Calculations on ion-pair production in the gas phase (e + ZrOCl → ZrO⁺ + Cl⁻ + e) with B2GP-PLYP-D3(BJ)//ωB97X-D3(BJ) (remark: not checked against measurements) yield a reaction threshold energy from thermochemistry at 0 K of 8.10 eV.

Calculations on gaseous InMeF (name: fluoro(methyl)indium) with ωB97M-V//ωB97X-D3(BJ) yield a r_rms (added-electron orbital, anion at its optimized geometry) of 2.2 angstrom.

Calculations on the gas-phase dissociation MoO(OMe)⁻ → Mo(OMe) + O⁻ with ωB97M-V//ωB97X-D3(BJ) (remark: not checked against measurements; unsure, as CCSD(T) disagrees) yield a 0 K dissociation energy of 6.19 eV.

Calculations on the gas-phase reaction WCl5 + HF → WFCl4 + HCl with CCSD(T)//PBE0-D3(BJ) (remark: spin-orbit coupling is treated only roughly) yield a heat of reaction at 298 K (ΔH, negative if exothermic) of -11.9 kJ mol⁻¹.

With rev-vdW-DF2, we obtain for a bilayer of α-In2Se3-type Ga2Se3 (fourfold side down) sliding from AbBcA BcCaB to AbBcA CaAbC stacking (sites lettered from the bottom, anions in capitals) (remark: not checked against measurements; rough, as the gap is nearly or fully closed; sensitive to the choice of valence shells; a change to the β form may be easier than sliding) a sliding barrier (out of AbBcA BcCaB stacking) of 22.04 meV per unit cell, a sliding barrier per area (out of AbBcA BcCaB stacking) of 1.755 meV/Å² and a sliding barrier (out of AbBcA CaAbC stacking) of 12.24 meV per unit cell.

With ωB97X-D3(BJ), we obtain for gaseous Pt(CO)2(SMe2) (name: dicarbonyl(dimethyl sulfide)platinum) a ZPE of 2.554 eV.

Calculations on the aqueous conversion of [Cu(C3H4N2)(H2O)3]⁺ (roughly seesaw, singlet, ligand bound by 1 ring N, protonated at ring N) to [Cu(C3H4N2)(H2O)2]⁺ (T-shaped, singlet, ligand bound by 1 ring N, protonated at ring N) (balanced by liquid water; ligand, in any protonation state: pyrazole) with PBE0-D3(BJ)/SMD//B3LYP-D4 with no outer waters (remark: not checked against measurements) yield a standard Gibbs energy change (ΔG°, 25 °C) of -8.8 kJ mol⁻¹.

With HSE06 on r²SCAN geometries, we obtain for an O atom (bonded to 1 In and 2 Ga; 3.55 Å from the defect) at interstitial H (charge -1; as H on metal; nearest metals Ga at 1.7 Å, In at 2.3 Å, Ga at 2.5 Å, In at 2.8 Å and In at 3.1 Å) in amorphous indium gallium oxide with an atomic In:Ga ratio of 1:5 (remark: such values missed their lab check; a learned potential made the glass; usually not the lowest form at this charge) a ¹⁷O quadrupole coupling constant (C_Q) of 5.34 MHz.